Computed values

Compound, Space group, System, Method, Remark, Result
Zr5N5O2, C2/m, -, r2SCAN, -, cell length a 10.51 Å; length of lattice vector b 3.096 Å; c 9.178 Å
h-yttrium indium oxide, -, "Te atom occupying an In lattice site (Te_{In}), site fraction 1/6", r2SCAN, -, cell length a 6.306 Å; c 12.28 Å; average distance from the dopant site to its 5 nearest neighbors 2.195 Å; volume change per atom 1.005 %
SrRh6Ge3Si, "P-6m2, No. 187", -, r2SCAN, -, cell length a 7.154 Å; c 3.829 Å
SrCa2Te3, "Immm, No. 71", -, HSE06, -, cell length a 4.581 Å; length of lattice vector b 6.503 Å; c 13.76 Å; crystal density 4.462 g/cm3; mean NN distance 3.202 Å; closest atom–atom distance 3.181 Å
Nb6VPd, "I4/mmm, No. 139", "Cu atom occupying a Pd lattice site (Cu_{Pd}), site fraction 1/4", r2SCAN, -, cell length a 4.604 Å; c 12.84 Å; average distance from the dopant site to its 8 nearest neighbors 2.762 Å; volume change per atom -0.435 %
CoPdAu2In, "P3m1, No. 156", -, r2SCAN, -, cell length a 4.310 Å; c 5.666 Å
CaY2HfAs4, "P2/m, No. 10", "La atom occupying a Ca lattice site (La_{Ca}), site fraction 1/4", r2SCAN, -, cell length a 7.006 Å; length of lattice vector b 4.056 Å; c 7.079 Å; average distance from the dopant site to its 6 nearest neighbors 2.937 Å; volume change per atom 1.019 %
ordered MgIn0.5Ga0.5, "P4/mmm, No. 123", -, r2SCAN, "doubtful: the k-mesh, or the interpolation on it, may be too coarse", cell length a 3.166 Å; c 8.235 Å
Nb5B2P, "Fmmm, No. 69", "C atom occupying a P lattice site (C_{P}), site fraction 1/4", r2SCAN, -, cell length a 8.724 Å; length of lattice vector b 8.726 Å; c 11.48 Å; average distance from the dopant site to its 10 nearest neighbors 2.626 Å; volume change per atom -1.561 %
MoSnS4, "Pmmn, No. 59", -, r2SCAN+rVV10, -, cell length a 3.372 Å; length of lattice vector b 11.91 Å; c 6.174 Å; crystal density 4.592 g/cm3; mean NN distance 2.453 Å; avg. distance from S to its 2 NNs 2.470 Å
La3AlO, "Cmcm, No. 63", "Zr atom occupying a La lattice site (Zr_{La}) (15-fold site), site fraction 1/18", r2SCAN, -, cell length a 3.855 Å; length of lattice vector b 12.87 Å; c 10.16 Å; average distance from the dopant site to its 2 nearest neighbors 2.210 Å; volume change per atom -2.532 %
wurtzite-stannite Cu2CdSiS4, -, "Fe atom occupying a Cu lattice site (Fe_{Cu}), site fraction 1/8", r2SCAN, -, cell length a 7.615 Å; length of lattice vector b 6.456 Å; c 6.240 Å; average distance from the dopant site to its 4 nearest neighbors 2.315 Å; volume change per atom 0.315 %
Pt2CuAl, "P4/mmm, No. 123", "Mn atom occupying an Al lattice site (Mn_{Al}), site fraction 1/8", r2SCAN, -, cell length a 3.970 Å; c 3.501 Å; average distance from the dopant site to its 12 nearest neighbors 2.716 Å; volume change per atom 0.334 %
WPt2, "Immm, No. 71", "Be atom occupying a Pt lattice site (Be_{Pt}), site fraction 1/18", r2SCAN, -, cell length a 2.759 Å; length of lattice vector b 3.961 Å; c 8.250 Å; average distance from the dopant site to its 12 nearest neighbors 2.741 Å; volume change per atom -0.920 %
RbK2LaBr6, R3, -, r2SCAN, -, cell length a 8.218 Å; c 21.42 Å
SrMgZnGa2, I-4m2, "Cd substituting for Ga, 1 in 10", r2SCAN, -, cell length a 4.423 Å; c 11.37 Å; average distance from the dopant site to its 5 nearest neighbors 2.778 Å; volume change per atom 1.556 %